With BEEF-vdW on rev-vdW-DF2 geometries, we obtain for an ordered monolayer of the phosphonic acid C11H25O4P (R-PO(OH)2 → RPO3H* + ½ H2, R = 11-hydroxyundecyl) on pristine (0001) facet of Co (4.76 molecules per nm², 1 per cell) (remark: this kind of calculation missed its lab check; such changes were mostly too negative) a WF shift vs. uncoated substrate of -1.08 eV.

With rev-vdW-DF2, we obtain for an ordered monolayer of the phosphonic acid C11H25O4P (R-PO(OH)2 → RPO3H* + H*, R = 11-hydroxyundecyl, H* on a surface anion) on bare anatase TiO2(101) (2.58 molecules per nm², 1 per cell) (remark: this kind of calculation missed its lab check; such changes were mostly too negative) a coating-induced work function change Δφ from the vacuum level shift under flat-band conditions of -0.79 eV.

With r²SCAN+rVV10 on rev-vdW-DF2 geometries, we obtain for an ordered monolayer of the carboxylic acid C3H6O2 (R-COOH → RCOO* + H*, R = ethyl, H* on a surface anion) on Al₂O₃(0001) (α phase, clean surface) (5.11 molecules per nm², 1 per cell) (remark: this kind of calculation missed its lab check; such changes were mostly too negative) a coating-induced work function change Δφ from the vacuum level shift under flat-band conditions of -0.54 eV.

Calculations on an ordered monolayer of the thiol C8H18S (R-SH → RS* + ½ H2, R = octyl) on bare TiN(100) (3.74 molecules per nm², 1 per cell) with optB88-vdW on rev-vdW-DF2 geometries (remark: this kind of calculation missed its lab check; such changes were mostly too negative; noisy by about 0.05 eV) yield a WF shift vs. uncoated substrate of 1.38 eV.

Calculations on an ordered monolayer of the phosphonic acid C18H39O3P (R-PO(OH)2 → RPO3H* + ½ H2, R = octadecyl) on pristine (110) facet of Mo (4.77 molecules per nm², 1 per cell) with rev-vdW-DF2 (remark: this kind of calculation missed its lab check; such changes were mostly too negative) yield a WF shift vs. uncoated substrate of -2.75 eV.

Calculations on an ordered monolayer of the amine C6H7N (R-NH2 → RNH2*, R = phenyl) on clean monoclinic HfO₂(001) (3.79 molecules per nm², 2 per cell) with rev-vdW-DF2 (remark: this kind of calculation missed its lab check; such changes were mostly too negative) yield a coating-induced work function change Δφ from the vacuum level shift under flat-band conditions of -1.81 eV.

With r²SCAN+rVV10 on rev-vdW-DF2 geometries, we obtain for an ordered monolayer of the phosphonic acid C18H39O3P (R-PO(OH)2 → RPO3H* + ½ H2, R = octadecyl) on bare Cu(100) (4.51 molecules per nm², 2 per cell) (remark: this kind of calculation missed its lab check; such changes were mostly too negative) a WF shift vs. uncoated substrate of -0.86 eV.

With r²SCAN+rVV10 on rev-vdW-DF2 geometries, we obtain for an ordered monolayer of the phosphonic acid C18H39O3P (R-PO(OH)2 → RPO3H* + H*, R = octadecyl, H* on a surface anion) on bare wurtzite ZnO(10-10) (2.39 molecules per nm², 2 per cell) (remark: this kind of calculation missed its lab check; such changes were mostly too negative; protons moved, so the layer isn't quite the equation's product) a coating-induced work function change Δφ from the vacuum level shift under flat-band conditions of -0.26 eV.

With optB88-vdW on rev-vdW-DF2 geometries, we obtain for an ordered monolayer of the silanetriol C12H25F3O3Si (O-H* + R-Si(OH)3 → O-Si(OH)2R* + H2O, R = 12,12,12-trifluorododecyl) on hydroxylated (0001) surface of α-quartz SiO₂ (geminal silanols, 9.7 OH/nm²) (3.25 molecules per nm², 2 per cell) (remark: this kind of calculation missed its lab check; such changes were mostly too negative; the silanes aren't cross-linked) a coating-induced work function change Δφ from the vacuum level shift under flat-band conditions of 1.32 eV.

With BEEF-vdW on rev-vdW-DF2 geometries, we obtain for an ordered monolayer of the amine C6H7N (R-NH2 → RNH2*, R = phenyl) on bare W(110) (3.54 molecules per nm², 1 per cell) (remark: this kind of calculation missed its lab check; such changes were mostly too negative) a WF shift vs. uncoated substrate of -2.06 eV.

Calculations on an ordered monolayer of the phosphonic acid C12H27O3P (R-PO(OH)2 → RPO3H* + ½ H2, R = dodecyl) on pristine (111) facet of Au (3.43 molecules per nm², 1 per cell) with BEEF-vdW on rev-vdW-DF2 geometries (remark: this kind of calculation missed its lab check; such changes were mostly too negative; without the herringbone reconstruction) yield a WF shift vs. uncoated substrate of -0.58 eV.

Calculations on an ordered monolayer of the phosphonic acid C12H11O3P (R-PO(OH)2 → RPO3H* + ½ H2, R = biphenyl-4-yl) on pristine (0001) facet of Ru (3.17 molecules per nm², 1 per cell) with optB88-vdW on rev-vdW-DF2 geometries (remark: this kind of calculation missed its lab check; such changes were mostly too negative; noisy by about 0.05 eV) yield a WF shift vs. uncoated substrate of -1.49 eV.